Relaxed structures from a DFT study of S on Si's site at the intrinsic stacking fault on (111) in SiC (F-43m)

They can include metastable forms, forms that only their symmetry keeps from distorting, and reference structures, such as a clean host or a free molecule. Many lattices were held, and may come from another functional. Learned potentials proposed many of the starting structures, and made any amorphous part.

A periodic cell with the fault and a point defect at one site (132 C, 1 S and 131 Si atoms), relaxed in r2SCAN:
264
Lattice="9.2362 -5.3325 0 0 10.6651 0 0 0 27.6685" pbc="T T T"
C 4.628 -2.661 1.877
C 7.706 -2.661 1.877
C 0.011 0.005 1.875
C 3.089 0.005 1.877
C 6.167 0.005 1.876
C 1.549 2.672 1.877
C 4.628 2.671 1.875
C 7.707 2.671 1.876
C 0.009 5.337 1.877
C 3.088 5.338 1.876
C 6.167 5.338 1.876
C 1.549 8.004 1.877
Si 6.167 -3.55 2.505
Si 1.55 -0.883 2.504
Si 4.629 -0.884 2.506
Si 7.707 -0.884 2.505
Si 0.01 1.783 2.505
Si 3.089 1.783 2.505
Si 6.168 1.783 2.504
Si 1.549 4.45 2.506
Si 4.628 4.449 2.504
Si 7.708 4.45 2.503
Si 0.01 7.115 2.505
Si 3.088 7.115 2.505
C 6.169 -3.549 4.392
C 1.552 -0.882 4.391
C 4.631 -0.883 4.392
C 7.709 -0.883 4.392
C 0.012 1.784 4.391
C 3.091 1.784 4.39
C 6.17 1.784 4.388
C 1.551 4.451 4.392
C 4.63 4.451 4.389
C 7.711 4.451 4.387
C 0.012 7.116 4.391
C 3.09 7.117 4.392
Si 7.71 -4.437 5.018
Si 3.091 -1.771 5.021
Si 6.17 -1.772 5.021
Si 1.553 0.896 5.018
Si 4.632 0.896 5.018
Si 7.708 0.895 5.019
Si 0.012 3.562 5.02
Si 3.092 3.563 5.018
Si 6.172 3.563 5.014
Si 1.551 6.229 5.021
Si 4.63 6.227 5.019
Si 0.013 8.895 5.018
C 7.712 -4.436 6.905
C 3.093 -1.768 6.907
C 6.173 -1.772 6.909
C 1.555 0.897 6.904
C 4.635 0.897 6.902
C 7.71 0.895 6.905
C 0.016 3.562 6.907
C 3.095 3.564 6.902
C 6.177 3.566 6.895
C 1.552 6.231 6.91
C 4.631 6.229 6.905
C 0.015 8.896 6.905
Si 4.632 -2.66 7.534
Si 7.714 -2.661 7.535
Si 0.016 0.008 7.527
Si 3.097 0.013 7.534
Si 6.171 0.007 7.535
Si 1.56 2.675 7.534
Si 4.639 2.678 7.527
Si 7.711 2.674 7.529
Si 0.013 5.34 7.534
Si 3.092 5.34 7.535
Si 6.172 5.34 7.529
Si 1.553 8.01 7.536
C 4.631 -2.659 9.42
C 7.716 -2.665 9.431
C 0.014 0.008 9.421
C 3.098 0.017 9.418
C 6.172 0.004 9.421
C 1.564 2.674 9.418
C 4.644 2.681 9.395
C 7.713 2.673 9.414
C 0.014 5.34 9.42
C 3.09 5.343 9.421
C 6.172 5.343 9.414
C 1.551 8.014 9.432
Si 6.167 -3.551 10.049
Si 1.564 -0.862 10.021
Si 4.629 -0.879 10.047
Si 7.712 -0.884 10.047
Si 0.037 1.785 10.021
Si 6.17 1.787 10.045
Si 1.553 4.448 10.047
Si 4.633 4.449 10.045
Si 7.701 4.446 10.041
Si 0.009 7.116 10.049
Si 3.091 7.12 10.047
Si 3.111 1.796 10.081
C 9.191 -3.557 11.93
C 6.147 -3.546 11.934
C 4.631 -0.878 11.933
C 7.713 -0.906 11.934
C 3.188 1.84 11.891
C 6.19 1.77 11.93
C 1.555 4.449 11.933
C 7.684 4.436 11.922
C 4.628 4.475 11.93
C 0.003 7.096 11.934
C 3.072 7.132 11.935
C 1.515 9.737 11.93
Si 4.608 0.92 12.533
Si 3.101 3.53 12.533
Si 6.147 3.549 12.549
Si 3.11 -1.76 12.571
Si 6.162 -1.775 12.563
Si 7.706 0.879 12.56
Si 9.197 3.533 12.575
Si 0.031 3.573 12.571
Si 1.544 6.224 12.563
Si 4.615 6.233 12.56
Si 7.658 6.198 12.575
S 1.058 0.61 12.748
C 4.621 0.884 14.438
C 3.076 3.56 14.439
C 6.151 3.551 14.448
C 3.071 -1.773 14.458
C 6.152 -1.78 14.456
C 1.492 0.862 14.462
C 7.694 0.879 14.454
C 0 3.546 14.458
C 9.22 3.534 14.462
C 1.535 6.218 14.456
C 4.608 6.223 14.454
C 7.671 6.218 14.462
Si 3.095 1.786 15.03
Si 9.181 -3.549 15.113
Si 4.616 -0.882 15.081
Si 7.689 -0.891 15.085
Si 6.152 1.773 15.076
Si 9.227 1.76 15.091
Si 1.544 4.439 15.082
Si 4.612 4.441 15.076
Si 7.683 4.435 15.088
Si 3.073 7.104 15.085
Si 6.137 7.111 15.091
Si 1.517 9.725 15.113
C 3.063 1.768 16.944
C 9.227 -3.558 16.986
C 4.613 -0.892 16.974
C 7.692 -0.894 16.977
C 6.151 1.774 16.972
C 9.23 1.77 16.981
C 1.534 4.441 16.974
C 4.612 4.44 16.972
C 7.69 4.439 16.979
C 3.072 7.108 16.977
C 6.148 7.108 16.981
C 1.532 9.77 16.986
Si 6.151 -1.78 17.604
Si 9.232 -1.775 17.606
Si 1.536 0.886 17.601
Si 4.609 0.886 17.591
Si 7.689 0.885 17.604
Si 3.072 3.548 17.591
Si 9.225 3.546 17.609
Si 6.149 3.55 17.601
Si 1.534 6.217 17.604
Si 4.611 6.216 17.604
Si 7.684 6.215 17.609
Si 3.079 8.882 17.607
C 6.154 -1.779 19.489
C 9.233 -1.779 19.489
C 1.537 0.887 19.485
C 4.612 0.888 19.48
C 7.692 0.887 19.489
C 3.076 3.549 19.481
C 6.154 3.553 19.487
C 9.233 3.552 19.491
C 1.537 6.218 19.489
C 4.614 6.218 19.489
C 7.693 6.219 19.491
C 3.076 8.885 19.489
Si 7.694 -2.667 20.118
Si 3.077 -0.001 20.115
Si 6.153 -0.001 20.114
Si 9.233 -0.001 20.118
Si 1.538 2.665 20.115
Si 4.615 2.664 20.114
Si 7.693 2.664 20.118
Si 3.076 5.328 20.115
Si 6.154 5.33 20.118
Si 9.234 5.331 20.117
Si 1.537 7.996 20.118
Si 4.616 7.996 20.118
C 4.619 -2.667 22.003
C 7.697 -2.666 22.003
C 0.001 0 22.002
C 3.079 0 22.001
C 6.156 0 22.001
C 1.54 2.666 22.001
C 4.618 2.666 22.001
C 7.697 2.666 22.003
C 0 5.333 22.003
C 3.079 5.331 22.001
C 6.158 5.332 22.003
C 1.54 7.998 22.003
Si 6.159 -3.555 22.631
Si 1.541 -0.889 22.63
Si 4.619 -0.889 22.63
Si 7.697 -0.888 22.63
Si 0.001 1.778 22.63
Si 3.08 1.778 22.63
Si 6.157 1.778 22.63
Si 1.54 4.444 22.63
Si 4.619 4.443 22.63
Si 7.698 4.444 22.63
Si 0.001 7.111 22.631
Si 3.08 7.109 22.63
C 6.161 -3.553 24.516
C 1.543 -0.887 24.516
C 4.622 -0.887 24.516
C 7.7 -0.887 24.516
C 0.004 1.779 24.516
C 3.082 1.779 24.515
C 6.161 1.779 24.516
C 1.543 4.445 24.516
C 4.622 4.445 24.516
C 7.701 4.446 24.516
C 0.004 7.112 24.516
C 3.082 7.111 24.516
Si 7.701 -4.442 25.144
Si 3.083 -1.776 25.144
Si 6.161 -1.776 25.145
Si 1.544 0.891 25.144
Si 4.622 0.891 25.144
Si 7.701 0.891 25.144
Si 0.004 3.557 25.144
Si 3.083 3.557 25.144
Si 6.162 3.557 25.144
Si 1.543 6.223 25.145
Si 4.622 6.223 25.144
Si 0.004 8.89 25.144
C 7.704 -4.44 27.03
C 3.085 -1.774 27.031
C 6.164 -1.774 27.031
C 1.546 0.892 27.03
C 4.625 0.892 27.03
C 7.703 0.892 27.031
C 0.007 3.558 27.031
C 3.085 3.558 27.03
C 6.164 3.558 27.03
C 1.546 6.224 27.031
C 4.625 6.225 27.03
C 0.007 8.891 27.03
Si 4.625 -2.663 27.659
Si 7.704 -2.663 27.659
Si 0.008 0.004 27.658
Si 3.086 0.004 27.659
Si 6.165 0.003 27.659
Si 1.547 2.67 27.659
Si 4.625 2.67 27.658
Si 7.704 2.67 27.659
Si 0.007 5.336 27.659
Si 3.086 5.336 27.659
Si 6.165 5.336 27.658
Si 1.546 8.002 27.659

A periodic cell with the fault and a point defect at one site (132 C, 1 S and 131 Si atoms), relaxed in r2SCAN:
264
Lattice="9.2362 -5.3325 0 0 10.6651 0 0 0 27.6685" pbc="T T T"
C 9.231 -5.329 1.877
C 4.613 -2.663 1.876
C 7.691 -2.663 1.876
C 3.073 0.004 1.875
C 6.152 0.003 1.876
C 9.232 0.003 1.876
C 1.534 2.67 1.877
C 4.613 2.669 1.877
C 7.692 2.669 1.877
C 3.074 5.335 1.877
C 6.152 5.335 1.876
C 1.534 8.002 1.877
Si 6.152 -3.552 2.504
Si 9.23 -3.551 2.505
Si 1.533 -0.885 2.504
Si 4.612 -0.885 2.503
Si 7.691 -0.885 2.504
Si 3.073 1.781 2.504
Si 6.152 1.781 2.505
Si 9.231 1.781 2.505
Si 1.534 4.447 2.506
Si 4.613 4.447 2.505
Si 7.691 4.447 2.506
Si 3.073 7.113 2.505
C 6.149 -3.55 4.389
C 9.228 -3.55 4.39
C 1.531 -0.884 4.391
C 4.608 -0.883 4.387
C 7.689 -0.884 4.389
C 3.07 1.782 4.391
C 6.15 1.782 4.391
C 9.229 1.782 4.392
C 1.532 4.449 4.392
C 4.61 4.448 4.392
C 7.688 4.447 4.392
C 3.071 7.115 4.391
Si 7.687 -4.439 5.019
Si 3.07 -1.772 5.018
Si 6.147 -1.771 5.014
Si 9.227 -1.772 5.018
Si 1.53 0.894 5.018
Si 4.609 0.893 5.018
Si 7.689 0.893 5.019
Si 3.07 3.56 5.021
Si 6.149 3.559 5.021
Si 9.228 3.56 5.02
Si 1.532 6.227 5.021
Si 4.611 6.226 5.019
C 7.684 -4.437 6.902
C 3.068 -1.771 6.905
C 6.142 -1.769 6.895
C 9.224 -1.77 6.902
C 1.528 0.895 6.904
C 4.607 0.895 6.905
C 7.688 0.894 6.904
C 3.067 3.56 6.907
C 6.146 3.559 6.909
C 9.226 3.562 6.907
C 1.53 6.23 6.909
C 4.609 6.226 6.904
Si 9.222 -5.321 7.534
Si 4.608 -2.66 7.529
Si 7.68 -2.656 7.527
Si 3.067 0.007 7.527
Si 6.147 0.006 7.529
Si 9.226 0.006 7.534
Si 1.523 2.673 7.534
Si 4.605 2.67 7.535
Si 7.687 2.671 7.534
Si 3.07 5.338 7.534
Si 6.148 5.338 7.535
Si 1.53 8.008 7.535
C 9.221 -5.318 9.418
C 7.675 -2.653 9.395
C 3.068 0.006 9.421
C 6.147 0.009 9.414
C 9.228 0.009 9.421
C 1.519 2.672 9.418
C 4.603 2.666 9.432
C 7.687 2.673 9.42
C 3.069 5.338 9.42
C 6.146 5.336 9.421
C 1.532 8.013 9.432
C 4.605 8.004 9.414
Si 6.149 -3.546 10.045
Si 1.518 -0.863 10.021
Si 4.618 -0.888 10.041
Si 7.685 -0.886 10.045
Si 3.046 1.783 10.021
Si 6.152 1.78 10.049
Si 9.228 1.786 10.047
Si 1.529 4.446 10.047
Si 4.606 4.447 10.047
Si 7.69 4.452 10.048
Si 3.074 7.114 10.049
Si 9.208 -3.539 10.081
C 9.129 -3.493 11.89
C 4.635 -0.898 11.923
C 7.69 -0.858 11.93
C 3.128 1.774 11.93
C 6.171 1.785 11.934
C 1.527 4.448 11.933
C 4.606 4.425 11.935
C 7.688 4.453 11.933
C 0.01 7.13 11.935
C 3.079 7.095 11.934
C 6.128 7.101 11.93
C 1.567 9.736 11.93
Si 7.71 -4.414 12.533
Si 6.171 -1.785 12.549
Si 9.218 -1.803 12.533
Si 3.122 -1.801 12.575
Si 4.66 0.864 12.575
Si 7.703 0.899 12.56
Si 3.051 3.572 12.571
Si 6.156 3.556 12.563
Si 9.208 3.571 12.571
Si 1.538 6.222 12.563
Si 4.613 6.211 12.56
S 2.021 0.611 12.747
C 6.168 -1.783 14.448
C 0.006 3.559 14.439
C 7.697 6.215 14.439
C 1.59 0.86 14.462
C 4.648 0.884 14.462
C 7.71 0.889 14.454
C 3.083 3.545 14.457
C 6.166 3.551 14.457
C 1.547 6.216 14.456
C 4.625 6.21 14.454
C 0.011 8.89 14.458
C 3.098 8.865 14.462
Si 9.224 -3.548 15.03
Si 6.166 -3.561 15.076
Si 4.636 -0.898 15.088
Si 7.707 -0.893 15.076
Si 3.137 1.783 15.113
Si 6.181 1.777 15.091
Si 1.538 4.437 15.081
Si 4.629 4.44 15.085
Si 7.703 4.449 15.082
Si 0.009 7.103 15.085
Si 3.091 7.091 15.091
Si 1.565 9.724 15.113
C 0.02 1.766 16.943
C 6.168 -3.56 16.972
C 4.629 -0.895 16.979
C 7.707 -0.895 16.972
C 3.092 1.773 16.986
C 6.171 1.773 16.981
C 1.549 4.439 16.974
C 4.627 4.437 16.977
C 7.706 4.439 16.974
C 0.011 7.106 16.977
C 3.089 7.102 16.981
C 1.551 9.769 16.986
Si 7.71 -4.448 17.591
Si 3.094 -1.787 17.609
Si 6.17 -1.784 17.601
Si 1.547 0.885 17.602
Si 4.635 0.881 17.609
Si 7.708 0.882 17.603
Si 0.011 3.546 17.591
Si 3.087 3.556 17.606
Si 6.168 3.551 17.604
Si 1.548 6.215 17.604
Si 4.63 6.216 17.603
Si 0.004 8.881 17.606
C 7.707 -4.446 19.48
C 3.087 -1.782 19.491
C 6.166 -1.782 19.487
C 1.546 0.885 19.485
C 4.627 0.885 19.491
C 7.705 0.884 19.488
C 0.008 3.548 19.48
C 3.086 3.552 19.489
C 6.166 3.552 19.489
C 1.547 6.217 19.489
C 4.627 6.217 19.488
C 0.007 8.883 19.489
Si 4.627 -2.671 20.117
Si 7.705 -2.67 20.113
Si 0.006 -0.003 20.115
Si 3.086 -0.004 20.117
Si 6.166 -0.005 20.117
Si 1.546 2.663 20.115
Si 4.626 2.664 20.118
Si 7.704 2.661 20.117
Si 0.007 5.326 20.114
Si 3.087 5.33 20.117
Si 6.167 5.33 20.114
Si 1.546 7.994 20.118
C 4.623 -2.669 22.003
C 7.702 -2.669 22
C 0.005 -0.002 22.001
C 3.083 -0.002 22.002
C 6.163 -0.003 22.003
C 1.544 2.664 22.001
C 4.623 2.664 22.003
C 7.702 2.663 22.003
C 0.005 5.328 22.001
C 3.084 5.33 22.003
C 6.164 5.33 22.001
C 1.544 7.996 22.003
Si 6.163 -3.557 22.63
Si 1.544 -0.891 22.63
Si 4.623 -0.891 22.63
Si 7.702 -0.892 22.63
Si 0.004 1.775 22.629
Si 3.083 1.776 22.63
Si 6.162 1.775 22.631
Si 1.544 4.441 22.63
Si 4.624 4.442 22.63
Si 7.702 4.441 22.63
Si 0.005 7.106 22.63
Si 3.084 7.108 22.631
C 6.159 -3.556 24.515
C 1.541 -0.889 24.515
C 4.62 -0.889 24.516
C 7.699 -0.89 24.515
C 0.002 1.777 24.515
C 3.08 1.777 24.515
C 6.159 1.777 24.516
C 1.541 4.443 24.515
C 4.62 4.443 24.515
C 7.699 4.443 24.516
C 0.002 7.109 24.516
C 3.08 7.109 24.516
Si 7.698 -4.444 25.144
Si 3.08 -1.778 25.144
Si 6.159 -1.778 25.144
Si 1.54 0.889 25.144
Si 4.619 0.888 25.144
Si 7.698 0.888 25.144
Si 0.001 3.555 25.144
Si 3.08 3.555 25.144
Si 6.159 3.555 25.144
Si 1.541 6.221 25.144
Si 4.62 6.221 25.144
Si 0.001 8.887 25.144
C 7.695 -4.443 27.03
C 3.077 -1.776 27.03
C 6.156 -1.776 27.03
C 9.234 -1.776 27.03
C 1.537 0.89 27.03
C 4.616 0.89 27.03
C 7.695 0.89 27.031
C 3.077 3.556 27.031
C 6.156 3.556 27.031
C 9.235 3.556 27.031
C 1.538 6.223 27.031
C 4.616 6.222 27.031
Si 9.234 -5.331 27.659
Si 4.616 -2.665 27.658
Si 7.695 -2.665 27.658
Si 3.076 0.002 27.658
Si 6.155 0.002 27.658
Si 9.234 0.002 27.659
Si 1.537 2.668 27.659
Si 4.616 2.668 27.659
Si 7.695 2.668 27.659
Si 3.077 5.334 27.659
Si 6.155 5.334 27.659
Si 1.537 8 27.659

A periodic cell with the fault and a point defect at one site (132 C, 1 S and 131 Si atoms, net moment 1 μB), relaxed in r2SCAN:
264
Lattice="9.2362 -5.3325 0 0 10.6651 0 0 0 27.6685" pbc="T T T"
Si 4.62 -2.667 -0.001
Si 7.697 -2.669 -0.001
Si 3.081 -0.001 0.001
Si 6.157 -0.003 -0.002
Si 1.54 2.667 0.001
Si 4.616 2.664 -0.001
Si 7.697 2.665 -0.001
Si 0.002 5.333 -0.001
Si 3.077 5.332 -0.002
Si 6.158 5.331 -0.001
Si 9.234 5.33 -0.001
Si 1.538 7.998 -0.001
C 7.698 -2.668 1.884
C 3.079 -0.001 1.883
C 6.158 -0.002 1.882
C 1.54 2.665 1.883
C 4.618 2.665 1.884
C 7.697 2.665 1.882
C 0 5.332 1.882
C 3.079 5.332 1.882
C 6.157 5.331 1.882
C 1.54 7.998 1.884
C 4.619 7.997 1.882
C 0 10.664 1.883
Si 1.541 -0.889 2.508
Si 4.618 -0.891 2.505
Si 7.699 -0.889 2.508
Si 0.002 1.776 2.508
Si 3.078 1.775 2.507
Si 6.159 1.776 2.508
Si 9.235 1.776 2.506
Si 1.539 4.442 2.505
Si 4.619 4.444 2.508
Si 7.696 4.442 2.505
Si 3.081 7.11 2.508
Si 6.157 7.108 2.506
C 6.158 -3.556 4.392
C 1.54 -0.89 4.392
C 4.619 -0.89 4.392
C 7.698 -0.89 4.392
C 0.001 1.776 4.392
C 3.079 1.776 4.393
C 6.158 1.776 4.392
C 1.54 4.443 4.392
C 4.619 4.443 4.392
C 7.698 4.443 4.392
C 0.001 7.109 4.392
C 3.08 7.109 4.392
Si 7.699 -4.444 5.015
Si 6.16 -1.778 5.015
Si 1.539 0.887 5.013
Si 4.62 0.889 5.015
Si 7.697 0.887 5.012
Si -0.001 3.553 5.013
Si 3.081 3.554 5.015
Si 6.157 3.553 5.013
Si 1.541 6.221 5.015
Si 4.618 6.22 5.012
Si 0.002 8.887 5.015
Si 3.078 8.886 5.013
C 7.698 -4.444 6.901
C 3.08 -1.778 6.902
C 6.158 -1.778 6.901
C 1.54 0.888 6.902
C 4.619 0.888 6.901
C 7.698 0.888 6.901
C 0.001 3.555 6.902
C 3.08 3.554 6.901
C 6.159 3.555 6.902
C 1.54 6.22 6.901
C 4.619 6.221 6.901
C 0.001 8.887 6.901
Si 4.62 -2.666 7.521
Si 7.696 -2.667 7.518
Si 3.082 0 7.521
Si 6.157 -0.001 7.519
Si 1.542 2.667 7.521
Si 4.619 2.666 7.518
Si 7.699 2.666 7.521
Si 0.002 5.332 7.521
Si 3.079 5.331 7.519
Si 6.16 5.333 7.521
Si 1.54 7.997 7.518
Si 0 10.664 7.519
C 4.619 -2.667 9.411
C 7.697 -2.665 9.41
C 0.001 0 9.41
C 3.081 -0.001 9.41
C 6.159 0.001 9.411
C 1.541 2.666 9.41
C 4.621 2.667 9.41
C 7.699 2.666 9.411
C 0.001 5.332 9.411
C 3.081 5.332 9.411
C 6.159 5.333 9.411
C 1.541 7.997 9.41
Si 6.157 -3.555 10.027
Si 1.542 -0.89 10.024
Si 4.62 -0.89 10.024
Si 7.698 -0.887 10.029
Si 0.001 1.779 10.024
Si 3.081 1.778 10.022
Si 6.161 1.778 10.029
Si 1.54 4.444 10.024
Si 4.622 4.445 10.029
Si 7.697 4.443 10.024
Si 0 7.108 10.027
Si 3.082 7.109 10.029
C 6.157 -3.554 11.922
C 9.234 -3.553 11.915
C 4.622 -0.89 11.918
C 7.697 -0.887 11.922
C 3.084 1.78 11.915
C 6.161 1.778 11.922
C 1.541 4.447 11.918
C 4.621 4.445 11.922
C 7.696 4.443 11.918
C 0.001 7.109 11.922
C 3.081 7.108 11.922
C 1.541 9.773 11.915
Si 3.084 -1.78 12.534
Si 6.161 -1.778 12.547
Si 1.541 0.889 12.514
Si 4.624 0.887 12.536
Si 7.698 0.889 12.547
Si 0.001 3.56 12.535
Si 3.081 3.56 12.536
Si 6.157 3.554 12.546
Si 9.234 3.553 12.536
Si 1.541 6.223 12.547
Si 4.619 6.221 12.547
Si 7.694 6.219 12.536
C 3.085 -1.779 14.434
C 6.16 -1.778 14.447
C 1.541 0.889 14.408
C 4.624 0.885 14.434
C 0.002 3.56 14.434
C 3.079 3.56 14.434
C 6.157 3.554 14.446
C 9.232 3.553 14.434
C 1.541 6.223 14.447
C 7.694 6.218 14.434
C 7.698 0.889 14.45
C 4.619 6.221 14.45
Si 1.541 -0.89 15.003
Si 0 1.778 15.003
Si 3.082 1.778 15.004
Si 6.161 -3.556 15.072
Si 4.622 -0.89 15.069
Si 7.7 -0.89 15.072
Si 6.157 1.777 15.072
Si 1.54 4.447 15.068
Si 4.618 4.442 15.072
Si 7.695 4.442 15.069
Si 0.002 7.112 15.072
Si 3.08 7.112 15.071
C 1.538 -0.836 16.913
C 0.046 1.749 16.913
C 3.034 1.751 16.913
C 6.179 -3.562 16.97
C 4.624 -0.893 16.967
C 7.713 -0.905 16.969
C 6.137 1.771 16.969
C 1.539 4.45 16.967
C 4.603 4.428 16.969
C 7.69 4.439 16.967
C 0.006 7.131 16.97
C 3.073 7.131 16.969
S 1.538 0.887 17.444
Si 3.099 -1.766 17.62
Si 6.169 -1.784 17.61
Si 4.619 0.864 17.621
Si 7.696 0.887 17.607
Si 6.146 3.547 17.61
Si 0.021 3.565 17.62
Si 3.058 3.567 17.621
Si 9.216 3.568 17.621
Si 1.54 6.234 17.61
Si 4.617 6.22 17.607
Si 7.698 6.196 17.621
C 7.706 -4.448 19.492
C 3.075 -1.768 19.492
C 6.16 -1.781 19.488
C 4.607 0.885 19.492
C 7.695 0.887 19.487
C 0.007 3.546 19.492
C 3.07 3.546 19.492
C 6.152 3.551 19.488
C 1.538 6.224 19.488
C 4.617 6.22 19.487
C 0.001 8.897 19.492
C 1.538 0.887 19.81
Si 4.621 -2.666 20.129
Si 7.699 -2.67 20.128
Si 6.156 -0.005 20.127
Si 4.612 2.662 20.128
Si 7.694 2.667 20.129
Si 0.003 5.334 20.129
Si 3.074 5.332 20.127
Si 6.158 5.329 20.129
Si 1.537 8.001 20.128
Si 3.092 -0.008 20.186
Si 1.54 2.681 20.186
Si 9.22 5.322 20.185
C 4.62 -2.668 22.008
C 7.7 -2.669 22.009
C 6.159 -0.004 22.008
C 4.615 2.663 22.009
C 7.694 2.665 22.008
C 0.001 5.334 22.008
C 3.077 5.334 22.008
C 6.155 5.329 22.008
C 1.539 8.001 22.009
C 3.097 -0.012 22.055
C 1.539 2.687 22.055
C 9.217 5.32 22.055
Si 7.7 -0.889 22.643
Si 6.157 1.774 22.643
Si 9.233 1.778 22.641
Si 4.616 4.444 22.643
Si 3.081 7.112 22.643
Si 6.157 7.106 22.641
Si 1.54 -0.889 22.662
Si 4.628 -0.897 22.661
Si 0.001 1.777 22.662
Si 3.077 1.776 22.66
Si 7.684 4.435 22.661
Si 1.538 4.455 22.661
C 9.234 -3.555 24.537
C 4.626 -0.895 24.538
C 7.699 -0.891 24.523
C 3.08 1.777 24.537
C 6.156 1.775 24.523
C 4.616 4.442 24.523
C 7.688 4.438 24.538
C 1.539 4.452 24.538
C -0.001 7.111 24.523
C 3.079 7.111 24.523
C 6.159 7.107 24.523
C 1.539 9.773 24.537
Si 6.164 -1.781 25.162
Si 1.538 0.887 25.161
Si 4.621 0.887 25.162
Si 7.696 0.887 25.152
Si 6.151 3.55 25.16
Si -0.001 3.555 25.16
Si 3.079 3.557 25.162
Si 9.235 3.553 25.162
Si 1.54 6.227 25.162
Si 4.617 6.219 25.152
Si 7.696 6.219 25.162
Si 3.08 8.885 25.16
C 6.161 -1.781 27.041
C 1.539 0.887 27.043
C 4.619 0.887 27.042
C 7.697 0.887 27.037
C 0 3.555 27.042
C 3.079 3.555 27.042
C 6.154 3.552 27.042
C 9.235 3.553 27.042
C 1.539 6.224 27.041
C 4.618 6.22 27.037
C 7.696 6.219 27.042
C 3.08 8.886 27.042
